Computed values

Q: What does DFT (r2SCAN) give for K6TaNbSe8 in R3?
A: The volume is 33 Å³/atom.

Q: What does rev-vdW-DF2 give for Au2In in I4/mmm?
A: The volume is 19 Å³/atom.

Q: What does DFT (r2SCAN) give for B2 RhAl in Pm-3m?
A: The volume is 13 Å³/atom.

Task: estimate the DFT (PBEsol) result for alpha-W2C in P-3m1 ((0001) in-plane biaxial strain of -1.6%).
Answer: volume 12 Å³/atom